Computed values

trigonal Cs2LuScS4 in P-3m1, #164 | r²SCAN+rVV10 | electron effective mass in the ab plane 0.57 m0 | electron effective mass along c 0.91 m0
monoclinic Sn6PTe3S2 in C2/m, #12 | r²SCAN+rVV10 | imaginary part of the dielectric constant due to interband transitions at 3 eV 18 | imaginary part of the dielectric constant due to interband transitions at 5 eV 4.4
C10H10N2O2S in Cc | HSE06 | theoretical E_gap 4.31 eV
tetragonal Cu5ZnP in P4/mmm, #123 | r²SCAN | density of electronic states at εF 0.33 per eV per atom
orthorhombic Ca3GeS4 in Pmm2, #25 | r²SCAN | G-modulus 37.4 GPa | modulus of elasticity in tension 92.4 GPa | Poisson's ratio (μ) 0.23 | density 2.94 g/cm3 | bulk modulus B 58.0 GPa | universal elastic anisotropy index 0.48
monoclinic Ca4Pd4Ga3 in C2/c, #15 | r²SCAN | shortest Pd–Ga distance 2.50 Å | shortest Ca–Pd distance 2.99 Å
monoclinic C6H5IO in P2_1/c, #14 | r²SCAN+rVV10 | electron m* at 4° relative to the a–b plane normal 0.55 m0 | electron effective mass at 4° from the a axis 2.0 m0 | effective mass of electrons along the crystallographic b axis 4.1 m0
tetragonal LaPtCuSn2 in I-4m2, #119 | r²SCAN | ρλ along the worst axis 17.2 ×10⁻¹⁶ Ω m²
orthorhombic CaYFe2O6 in Pmn2_1, #31 | HSE06 | theoretical E_gap 1.14 eV
tetragonal Ti5Ge2Bi in I4/mcm, #140 | r²SCAN | bare intraband plasma frequency ħω_p 2.35 eV | lowest plasmon frequency 17.86 eV | fraction of incident sunlight absorbed by an opaque specimen 49 % | visible light transmission (VLT) through a 10 nm film 28 % | spectral width of the hyperbolic regime 0.00 eV | mean ε2 over 800–2500 nm (interband only, no Drude term) 28
rhombohedral PbMn3(CO3)4 in R32, #155 | r²SCAN+U | paramagnetic Curie–Weiss temperature -13 K
rhombohedral AcAgTeSe in R-3m, #166 | r²SCAN+rVV10 shifted to the HSE06 gap | long-wavelength refractive index 2.72 | high-frequency dielectric constant 7.38 | index of refraction n for 589 nm light 3.04 | static electronic birefringence 0.093 | birefringence (λ = 589 nm) 0.194 | direct absorption onset at α = 1 μm⁻¹ 2.38 eV
KNa2ZrF8 in P2/m | r²SCAN | formation energy -3.21 eV/atom
PbFe3(PO4)(SO4)(OH)6 in R3m | r²SCAN+U | EFG Vzz (S) -1.35 ×10²¹ V/m² | ηQ(S) 0.06 | absolute value of eQV_zz/h at the sulfur nucleus 2.27 MHz | max. NQR freq. (S) 1.14 MHz
SrMg11Pt in C2/m | r²SCAN | elastic stiffness C44 38.6 GPa | elastic stiffness C55 23.0 GPa | elastic stiffness C66 11.9 GPa | elastic stiffness C15 4.0 GPa | elastic stiffness C25 -6.3 GPa | elastic stiffness C35 -2.5 GPa
orthorhombic FeCoP2 in Pmc2_1, #26 | r²SCAN | formation energy -0.48 eV/atom